First-principles data

With r2SCAN meta-GGA, we obtain for CoIn2Si2 in C2/m a formation energy per atom of 0.10 eV/atom. With r2SCAN meta-GGA, we obtain for ScGe2 in C2/m a formation energy per atom of -0.42 eV/atom. Calculations on SrFeAl₂ in Cmcm with HSE06 hybrid DFT (remark: not the ground state; doubtful) yield a formation energy per atom of -0.07 eV/atom. With SCAN, we obtain for Ge2Si in I4/mmm (started as I4/mmm) a formation energy per atom of 0.47 eV/atom.